DFT results

At the PBEsol level, Sr2Ag [Pnma, orthorhombic] (remark: without LO-TO splitting) shows a highest zone-center phonon of 121 cm-1.